Calculated properties

## dried a-SiO2 substrate with strained Si exposed at the surface and free OH at 1.4 groups/nm², B2H6 adsorbed, supercell area of 1.45 nm²
HSE06-D3(BJ)//r2SCAN+rVV10 results
remark: not checked against measurements; one patch of a glass that a learned potential made; the slab has a lower form
energy of molecular adsorption, with negative values meaning bound: -0.45 eV